Calculated properties

AlGaSb2 (No. 8)
functional: RPBE
harmonic mean of the directional hole effective masses: 0.091 m_0

MnS2 (manganese disulfide) (No. 58)
functional: AM05
net magnetic moment μ: 0.00 μ_B/atom

KLiBi2O6 (R3)
functional: GGA-PBE
effective mass of electrons: 0.88 m_0

HfZrO4 (HZO) (No. 7), +1% biaxial strain in the (100) plane
functional: GGA-PBE
harmonic mean of the directional hole effective masses: 2.041 m_0
E_strain: 2.275 meV atom⁻¹
mean in-plane stress (negative in compression): 3.368 GPa

CdKSb (No. 129), -2% biaxial strain in the (001) plane
functional: PET-MAD-S 1.6 (machine-learned potential)
E_strain: 3.766 meV atom⁻¹
mean in-plane stress (negative in compression): -0.990 GPa

CrTiNbN3 (P-3m1), P-3m1 order with 0% unlike pairs
functional: GGA-PBEsol
atomic volume: 9.4 Å³/atom

SnSiO4 (No. 187)
functional: SevenNet-l3i5+D3(BJ) (machine-learned potential)
heat of formation: -1.97 eV per atom

ZnCdSSe (No. 160)
functional: GGA-PBEsol
remark: without LO-TO splitting
highest optical phonon frequency at Γ: 299 cm⁻¹

TiZrSr2O6 (No. 87)
functional: r2SCANh
computed VBM–CBM gap: 3.87 eV

FeRb4SbCl12 (No. 123), -2% biaxial strain in the (001) plane
functional: GGA-PBE
density of states N(E) averaged over approximately EF ± 0.4 eV: 0.203 states/eV per atom
spin polarisation near the Fermi level: 31.94 %
highest spin moment of any atom: 3.860 Bohr magnetons
E_strain: 1.641 meV atom⁻¹
mean in-plane stress (negative in compression): -0.339 GPa

Ir2N (P63/mmc)
functional: PET-MAD-S 1.6 (machine-learned potential)
remark: without LO-TO splitting
highest optical phonon frequency at Γ: 239 cm⁻¹

Ba2HgB2O6 (R-3m)
functional: mBJ
computed direct band gap: 3.236 eV

BaTeF6 (Fdd2), +2% uniaxial strain along [010]
functional: r²SCAN
remark: doubtful
harmonic mean of the directional hole effective masses: 4.774 m_0

TaFe2 (No. 194), on the lattice of Fe2W
functional: GGA-PBE
remark: doubtful
average nearest-neighbor distance: 2.448 angstrom
avg. NN distance at the Ta site (16 neighbors): 2.783 angstrom

β-lithium aluminide, at 2.5 GPa
functional: r²SCAN
atomic volume: 15.2 Å³/atom

antifluorite K2Se (Fm-3m)
functional: GGA-PBE
remark: doubtful
harmonic mean of the directional hole effective masses: 3.074 m_0